First-principles data

thermal ALD of Mo on Mo(110) from MoH2(EtCp)2, then O2, then H2, doses: 10 Pa for 2 s then 100 Pa for 10 s then 100 Pa for 10 s, with 5 s purges; a mean-field microkinetic model on RPBE//rev-vdW-DF2 (worse than guessing on published processes) (remark: this model missed its lab check; the precursor already loosens a ligand as it lands; the model has no sink for the precursor's carbon, so any that stays limits growth; saturation is unsure, as dense layers rebuild the surface; self-limited growth; the precursor alone deposits more if its residues can form a compound); net Mo GPC at 300 °C 9.0 atoms/nm²; net Mo GPC at 400 °C 3.1 atoms/nm²